Compound	System	Method	Remark	¹¹⁵In C_Q [MHz]	Quadrupole asymmetry parameter η
low-density a-InGaZnO4 (ρ = 4.75 g/cm³)	In atom (bonded to 5 O at 2.09 to 2.31 Å), sample 2, generated by quenching, no defect introduced	r2SCAN meta-GGA	such values missed their lab check, which had only other elements; a learned potential made the glass	-149	0.45
amorphous InGaZnO_x (In/Ga/Zn molar ratio 2/1/1)	In atom (neighbours O at 2.00, 2.03, 2.09 and 2.12 Å; nearest metal In at 3.16 Å; 2.61 Å from the defect) at an O vacancy (charge +2; the missing O was bonded to 3 In and 1 Zn; nearest metals In at 2.4 Å, Zn at 2.5 Å, In at 2.6 Å, In at 2.6 Å and In at 3.4 Å)	HSE06 on r2SCAN geometries	such values missed their lab check, which had only other elements; a learned potential made the glass	491	0.49